{"formula": "ScIn2AlO6", "sg": "R3", "case": "on the lattice of ScGa2AlO6", "xc": "WC", "theoretical minimum direct band gap [eV]": 3.636}
{"formula": "cubic CsAgMoS4", "sg": "F-43m, no. 216", "xc": "DFT (PBEsol)", "atomic volume [Å³ per atom]": 43}
{"formula": "willemite-II Si3N4", "xc": "PBE+D3(BJ)", "theoretical E_g [eV]": 4.0, "experiment": "Si3N4 (amorphous): band gap 5.0 eV (stoichiometric)"}
{"formula": "Li2FeO2", "sg": "Immm", "xc": "MACE-MPA-0 (machine-learned potential)", "remark": "doubtful: it relaxed to a cell whose proportions differ from the given one's by over 8%", "bulk modulus [GPa]": 78}
{"formula": "rhombohedral Ca3AsPO8", "sg": "R3m, no. 160", "case": "+3% [11-20] uniaxial strain", "xc": "DFT (PBE)", "harmonic average of the effective mass of holes over crystal directions [m₀]": 2.708}
{"formula": "orthorhombic FePt2Ni", "sg": "Pmmm, no. 47", "xc": "optB88-vdW", "DOS within ~0.2 eV of E_F [states/eV per atom]": 1.092, "mean Fermi velocity ⟨v_F⟩ [10⁵ m/s]": 2.998, "spin polarization near the Fermi level [%]": -38.81, "highest spin moment of any atom [μ_B]": 2.966}
{"formula": "orthorhombic TiNiSi4", "sg": "Amm2, no. 38", "xc": "DFT (PBEsol)", "atomic volume [Å³ per atom]": 13}
{"formula": "orthorhombic TiMo3", "sg": "Cmmm, no. 65", "xc": "SevenNet-l3i5 (machine-learned potential)", "G_VRH [GPa]": 41.25, "Young's modulus (Voigt–Reuss–Hill average) [GPa]": 116.4, "Poisson's ratio (Hill)": 0.411, "polycrystalline longitudinal sound velocity [km/s]": 5.605, "speed of sound (shear waves, polycrystal) [km/s]": 2.177, "Debye temperature Θ_D from the average sound velocity [K]": 291.5}
{"formula": "KBaZrNbO6", "sg": "F-43m", "case": "+1.6% biaxial strain in the (001) plane", "xc": "DFT-LDA", "theoretical minimum direct band gap [eV]": 2.239}
{"formula": "K2PtBr4", "sg": "P4/mmm", "case": "+2.4% biaxial strain in the (001) plane", "xc": "DFT (PBEsol)", "lowest zone-center optical phonon frequency (negative if imaginary) [cm-1]": 45.80}
{"formula": "orthorhombic ordered Ge0.7Si0.3", "sg": "Imm2, no. 44", "xc": "SevenNet-l3i5 (machine-learned potential)", "atomic volume [Å³ per atom]": 23}
{"formula": "BiTeCl", "sg": "P63mc", "case": "+0.75% uniaxial strain along [0001]", "xc": "r2SCAN+D3(BJ)", "lowest zone-center optical phonon frequency (negative if imaginary) [cm-1]": 18.26}